Computed values

GGA-PBEsol predicts that L10 IrTa has a bulk elastic modulus of 299 GPa.
GGA-PBEsol gives AlGa2In3As6 [C222, No. 21] a cell volume per atom of 25.3 Å³/atom.
HLE16 predicts that CrRbTe2 [R3m, No. 160] has a largest local spin magnetic moment μ_spin of 4.018 Bohr magnetons.
SevenNet-l3i5 (machine-learned potential) predicts that Co9MoV2 [P-3m1, No. 164] has a cell volume per atom of 11.1 Å³/atom.
r2SCAN+D3(BJ) gives GeAsSe [Pnna, No. 52] (-1.5% (001) biaxial strain) an E_strain of 3.757 meV/atom and a mean in-plane normal stress in the tension-positive convention of -1.603 GPa.
r²SCAN gives FrKCl2 [R-3m] a softest optical mode frequency at q = 0 (negative if unstable) of 60.94 cm⁻¹.
HSE predicts that NbCa2O4 [I4/mmm, No. 139] has a theoretical Eg of 0.00 eV.
GGA-PBEsol predicts that MnFr2I2Cl4 [I4/mmm, No. 139] has a GH of 6.64 GPa, a Young's modulus (Voigt–Reuss–Hill average) of 16.97 GPa, a highest Gamma-point phonon wavenumber of the calculated cell of 340.0 cm⁻¹, a largest local spin magnetic moment μ_spin of 2.908 Bohr magnetons, an isotropic Poisson ratio (VRH) of 0.278 and an isotropic aggregate VP of 2.054 km s⁻¹.
r²SCAN gives Ti3MoSi2 [Fmm2] (-1% uniaxial strain along [010]) a DOS within ~0.2 eV of EF of 0.718 states/eV per atom, an E_strain of 1.374 meV/atom and an axial stress under uniaxial loading (tensile positive) of -3.031 GPa.
MS2 gives Al2InPAs2 [I-4m2, No. 119] (under 1 GPa) a theoretical smallest direct gap of 1.704 eV.
PBE0 predicts that chalcopyrite CdGeP2 ((001) in-plane biaxial strain of +1%, no out-of-plane cell relaxation) has a theoretical Eg of 2.18 eV. As measured, unstrained CdGeP2 (chalcopyrite, I-42d) has a band gap of 1.72 eV.
r²SCAN predicts that GaBP2 [P3m1, No. 156] (+2.4% (10-10) biaxial strain) has a theoretical smallest direct gap of 1.167 eV.